According to r2SCAN meta-GGA, MgCu2SiSeS3 (Cm, no. 8) has an electron Fröhlich parameter αe of 0.375, an Eb (electron polaron) of 16 meV, an electron polaron effective mass of 0.28 m_e, a hole Fröhlich parameter αh of 0.761, a polaronic binding energy of a hole of 33 meV and a polaron effective mass mp* (holes) of 1.2 m_e.
According to r2SCAN meta-GGA, WSr3O6 (P2_1/c, no. 14) has an electron Fröhlich parameter αe of 3.25, an Eb (electron polaron) of 214 meV, an electron polaron effective mass of 2.1 m_e and a mean longitudinal optical phonon energy of 63 meV.
According to r2SCAN+rVV10 and r2SCAN, In4ZnP4S (R3m, no. 160) has an electron Fröhlich parameter αe of 0.198, an Eb (electron polaron) of 7.5 meV, an electron polaron effective mass of 0.11 m_e, a hole Fröhlich parameter αh of 0.500, a polaronic binding energy of a hole of 19 meV and a polaron effective mass mp* (holes) of 0.88 m_e.
According to r2SCAN meta-GGA, α-hexacelsian (Al2BaSi2O8) has an electron Fröhlich parameter αe of 3.56, an Eb (electron polaron) of 172 meV, an electron polaron effective mass of 1.1 m_e, a hole Fröhlich parameter αh of 11.8 and a mean longitudinal optical phonon energy of 46 meV.
At the r2SCAN+rVV10 and r2SCAN level, Ag2SiSe3 (Cc) shows an electron Fröhlich parameter αe of 0.472, an Eb (electron polaron) of 9.2 meV, an electron polaron effective mass of 0.24 m_e and a mean longitudinal optical phonon energy of 19 meV.
According to r2SCAN+rVV10 and r2SCAN, ScPS4 (P-1, no. 2) has an electron Fröhlich parameter αe of 1.24, an Eb (electron polaron) of 51 meV, an electron polaron effective mass of 1.4 m_e, a hole Fröhlich parameter αh of 1.37, a polaronic binding energy of a hole of 57 meV and a polaron effective mass mp* (holes) of 1.7 m_e.
At the r2SCAN+rVV10 and r2SCAN level, MoSeS (P-6m2, no. 187) shows an electron Fröhlich parameter αe of 0.024, an Eb (electron polaron) of 0.90 meV, an electron polaron effective mass of 0.65 m_e, a hole Fröhlich parameter αh of 0.023, a polaronic binding energy of a hole of 0.87 meV and a polaron effective mass mp* (holes) of 0.82 m_e.
According to r2SCAN meta-GGA, LaYZn2As2O2 (P4mm) has an electron Fröhlich parameter αe of 0.827, an Eb (electron polaron) of 29 meV, an electron polaron effective mass of 0.30 m_e, a hole Fröhlich parameter αh of 1.20, a polaronic binding energy of a hole of 43 meV and a polaron effective mass mp* (holes) of 0.54 m_e.
At the r2SCAN meta-GGA level, SnMg2GeN4 (Pmn2_1, no. 31) shows an electron Fröhlich parameter αe of 0.493, an Eb (electron polaron) of 43 meV, an electron polaron effective mass of 0.22 m_e, a hole Fröhlich parameter αh of 1.75, a polaronic binding energy of a hole of 155 meV and a polaron effective mass mp* (holes) of 3.1 m_e.
According to r2SCAN meta-GGA, NaLi3N4H8 (I-4, no. 82) has an electron Fröhlich parameter αe of 2.44, an Eb (electron polaron) of 159 meV, an electron polaron effective mass of 0.90 m_e, a hole Fröhlich parameter αh of 9.66 and a mean longitudinal optical phonon energy of 63 meV.
At the r2SCAN meta-GGA level, Ga2Se2S (Cc) shows an electron Fröhlich parameter αe of 0.653, an Eb (electron polaron) of 18 meV, an electron polaron effective mass of 0.25 m_e, a hole Fröhlich parameter αh of 1.57, a polaronic binding energy of a hole of 44 meV and a polaron effective mass mp* (holes) of 1.7 m_e.
According to r2SCAN meta-GGA, YN (P6_3/mmc, no. 194) has an electron Fröhlich parameter αe of 1.11, an Eb (electron polaron) of 70 meV, an electron polaron effective mass of 0.47 m_e, a hole Fröhlich parameter αh of 1.22, a polaronic binding energy of a hole of 78 meV and a polaron effective mass mp* (holes) of 0.55 m_e.
According to r2SCAN+rVV10 and r2SCAN, Au2PdF6 (P-1, no. 2) has an electron Fröhlich parameter αe of 1.18, an Eb (electron polaron) of 52 meV, an electron polaron effective mass of 2.1 m_e, a hole Fröhlich parameter αh of 1.70, a polaronic binding energy of a hole of 76 meV and a polaron effective mass mp* (holes) of 6.4 m_e.
At the r2SCAN meta-GGA level, GaCdPS (R3m, no. 160) shows an electron Fröhlich parameter αe of 0.255, an Eb (electron polaron) of 10 meV, an electron polaron effective mass of 0.13 m_e, a hole Fröhlich parameter αh of 0.501, a polaronic binding energy of a hole of 21 meV and a polaron effective mass mp* (holes) of 0.54 m_e.
According to r2SCAN meta-GGA, Li4NCl (R-3m) has an electron Fröhlich parameter αe of 1.66, an Eb (electron polaron) of 100 meV, an electron polaron effective mass of 0.61 m_e, a hole Fröhlich parameter αh of 3.26, a polaronic binding energy of a hole of 193 meV and a polaron effective mass mp* (holes) of 4.5 m_e.
At the r2SCAN meta-GGA level, RbCa(CO3)F (P-62m) shows an electron Fröhlich parameter αe of 4.49, an Eb (electron polaron) of 191 meV, an electron polaron effective mass of 1.8 m_e, a hole Fröhlich parameter αh of 13.2 and a mean longitudinal optical phonon energy of 40 meV.